With PBE0-1/3, we obtain for Al2GaAs3 [P3m1] a calculated minimum direct band gap of 3.216 eV.

Calculations on M-type LuTaO4 [C2/c] (-0.8% biaxial strain in the (001) plane) with hybrid DFT (HSE06) yield a calculated minimum direct band gap of 5.832 eV.

With r²SCAN+rVV10, we obtain for Sn2Ge3S2Se3 [R3m] (P = 0.5 GPa) (remark: doubtful: the k-points may have missed a band edge, or a crossing of bands) a calculated minimum direct band gap of 0.355 eV.

With hybrid DFT (HSE06), we obtain for SnPb4STe4 [R-3m] a calculated minimum direct band gap of 0.699 eV.

With hybrid DFT (HSE06), we obtain for ScIn2N3 [P3m1] (+2% biaxial strain in the (0001) plane) a calculated minimum direct band gap of 1.560 eV.

With DFT (r2SCAN), we obtain for YSeF (yttrium selenide fluoride) [P63/mmc] a calculated minimum direct band gap of 2.242 eV.

With vdW-DF-cx, we obtain for LuBrI2 [P21/m] (remark: doubtful: it relaxed to a cell whose proportions differ from the given one's by over 8%) a calculated minimum direct band gap of 2.103 eV.

Calculations on Al6AsSb5 [P3m1] (on the lattice of Ga6AsSb5) with HISS yield a calculated minimum direct band gap of 1.451 eV.